## ordered Ta0.5Nb0.5GeAs3 in P2/m, No. 10
r²SCAN+rVV10 results
density: 7.09 g/cm³
energy above competing phases: 80 meV/atom
cohesive energy: 4.46 eV/atom
states at Fermi level: 0.13 per eV per atom

## ordered TlSe0.5S0.5 in P4/mbm, No. 127
HSE06+D3 results
calculated least direct gap: 1.20 eV
calculated band gap with spin-orbit coupling: 0.70 eV
density: 8.33 g/cm³
energy above competing phases: 3 meV/atom

## SrPdSi in P213, No. 198, (110) surface
r²SCAN results
work function: 2.53 eV

## Sr2CrOsO6 in P4/nnc, No. 126
r²SCAN+U results
weak magnetisation μ0M: 16.4 mT

## RaI2 (radium diiodide) in Fm-3m, No. 225
r²SCAN results
shear modulus: 7 GPa
Young's modulus: 19 GPa

## Co7TaO12 in P1, No. 1
r²SCAN+U results
volume: 9.8 Å³/atom

## CsGaPo2 in C2/c, No. 15
r²SCAN+rVV10 results
formation energy: -0.69 eV/atom

## YScO3 (yttrium orthoscandate) in R-3, No. 148
HSE results
calculated least direct gap: 6.34 eV